DFT results

* Ag3PdGaO4 in P21/m, monoclinic: r²SCAN crystal density 7.99 g cm⁻³, energy relative to competing phases 36 meV atom⁻¹, cohesive energy of the solid 3.78 eV/atom, density of states at the Fermi energy 0.06 per eV per atom
* CsCl-type RbBr in Pm-3m, cubic: r2SCAN+rVV10 crystal density 4.06 g cm⁻³, energy relative to competing phases -315 meV atom⁻¹, cohesive energy of the solid 3.14 eV/atom [experimental value: RbBr (Fm-3m): density 3.41 g/cm³, cohesive energy 3.05 eV per atom]
* W2NiC2 in P63/mmc, hexagonal: r²SCAN crystal density 13.30 g cm⁻³, energy relative to competing phases 284 meV atom⁻¹, cohesive energy of the solid 7.02 eV/atom, density of states at the Fermi energy 0.36 per eV per atom
* Sc2Si5Sb3 in P3m1, trigonal: r2SCAN+rVV10 crystal density 4.21 g cm⁻³, energy relative to competing phases 58 meV atom⁻¹, cohesive energy of the solid 4.48 eV/atom, density of states at the Fermi energy 0.12 per eV per atom
* GeTe in R3m, rhombohedral: vdW-DF-cx crystal density 5.81 g cm⁻³, energy relative to competing phases 76 meV atom⁻¹, density of states at the Fermi energy 0.14 per eV per atom [experimental value: GeTe (rhombohedral, R3m): density 6.19 g/cm³]
* Zn3NiTe5 in P3, trigonal, spin-unpolarized: r2SCAN+rVV10 crystal density 6.19 g cm⁻³, cohesive energy of the solid 2.88 eV/atom, density of states at the Fermi energy 0.187 per eV per atom
* Na3SbTeSe3 in R3m, rhombohedral: r2SCAN+rVV10 crystal density 4.22 g cm⁻³, energy relative to competing phases 58 meV atom⁻¹, cohesive energy of the solid 2.91 eV/atom
* Li3Ba3BeB23 in P4mm: r²SCAN crystal density 3.61 g cm⁻³, cohesive energy of the solid 5.59 eV/atom, density of states at the Fermi energy 0.125 per eV per atom
* MgZrTe3 in I41/amd, tetragonal: r2SCAN+rVV10 crystal density 5.18 g cm⁻³, energy relative to competing phases 80 meV atom⁻¹, cohesive energy of the solid 4.03 eV/atom
* BaNb2Co2As4 in P-6m2, hexagonal: r²SCAN crystal density 6.78 g cm⁻³, energy relative to competing phases 100 meV atom⁻¹, cohesive energy of the solid 4.58 eV/atom, density of states at the Fermi energy 0.09 per eV per atom
* Pt2ThO4 in I41/a, tetragonal: r²SCAN crystal density 12.50 g cm⁻³, energy relative to competing phases 122 meV atom⁻¹, cohesive energy of the solid 6.06 eV/atom
* CrIr2O7 in Immm: r2SCAN+rVV10 crystal density 8.11 g cm⁻³, energy relative to competing phases 107 meV atom⁻¹, cohesive energy of the solid 5.07 eV/atom, density of states at the Fermi energy 0.26 per eV per atom
* FeAl2Ge in Amm2, orthorhombic: r²SCAN crystal density 4.92 g cm⁻³, energy relative to competing phases 149 meV atom⁻¹, cohesive energy of the solid 3.97 eV/atom, density of states at the Fermi energy 0.35 per eV per atom
* SrMnGeO5 in C2/c, monoclinic: r2SCAN+U crystal density 5.07 g cm⁻³, energy relative to competing phases 19 meV atom⁻¹
* Cd2TeS in I-42d, tetragonal: r2SCAN+rVV10 crystal density 5.42 g cm⁻³, energy relative to competing phases 19 meV atom⁻¹, cohesive energy of the solid 2.69 eV/atom
* Ti2GaSi in P4/mmm, tetragonal: r²SCAN crystal density 5.40 g cm⁻³, energy relative to competing phases 151 meV atom⁻¹, cohesive energy of the solid 4.75 eV/atom, density of states at the Fermi energy 0.47 per eV per atom